First-principles data

| crystal | symmetry | case | functional | remark | result |
|---|---|---|---|---|---|
| ordered MgSn0.5Ge0.5N2 | Pmn21, No. 31 | - | HSE06 with spin-orbit coupling where it matters, over all directions | - | mean electron effective mass 0.22 m_e |
| Zr2Be3Si | Fmmm, No. 69 | - | r2SCAN | - | volume 14.0 Å³/atom |
| Ge4SiSe6 | Cc, No. 9 | In_{Si} | the study of a defect (r2SCAN+rVV10, against HSE06's band edges) | - | defect's formation energy in mid-gap, under the growth that favours it 0.26 eV |
| SiSe2 (silicon(IV) selenide) | P21/c, No. 14 | scheme: MBD, parts: layers | HSE06+TS (on r2SCAN+rVV10's structures) | - | exfoliation energy in HSE06+TS 15.6 meV/Å² |
| Zr6Ru7Al16 | Fm-3m, No. 225 | - | r2SCAN | - | theoretical band gap 0.00 eV |
| MgPt4Cu | Cmmm | - | r2SCAN | - | net magnetic moment 0.00 μB/atom |
| VFeB | Pnma, No. 62 | elements: metals | r2SCAN | - | energy of the cheapest swap of two unlike atoms 1.33 eV |
| NaAgIn2Se4 | I-4, No. 82 | - | HSE06 | - | theoretical least direct gap 1.61 eV; theoretical band gap with spin-orbit coupling 1.55 eV |
| Li2Sr2Ni15 | R-3m, No. 166 | - | r2SCAN | - | largest atomic moment 0.67 μB; magnetisation 0.38 T; size of the spin polarisation at Fermi level 70 %; lead of parallel spins over the best other order 30 meV per magnetic atom |
| CaPt3As | P4/nmm, No. 129 | (201) slab | the study of adsorption in HSE06 (starting from r2SCAN's structures) | - | adsorption energy of H by HSE06 -0.72 eV; adsorption energy of S by HSE06 -1.946 eV; adsorption energy of H less that of S by HSE06 1.23 eV |
| B19 WIr | Pmma | - | PBEsol | - | shear modulus 203 GPa; Young's modulus 513 GPa |
| Li5Sr2Pd5 | Pmmm, No. 47 | Be_{i} | r2SCAN | with one Li atom pushed out of its site | volume that one added Be atom takes up 10.7 Å³ |
| RbLi6TaO6 | R-3m, No. 166 | (12-32) slab | r2SCAN+rVV10 | - | surface energy 0.98 J/m2 |
| Zr3TlS | Cmcm, No. 63 | - | r2SCAN | - | volume 21.2 Å³/atom |
| Ho2MgTe4 | Fd-3m, No. 227 | (100) slab | r2SCAN+rVV10 | - | surface energy 0.54 J/m2 |
| LaAu2Al2 | P4/nmm, No. 129 | - | r2SCAN | - | formation energy -0.83 eV/atom |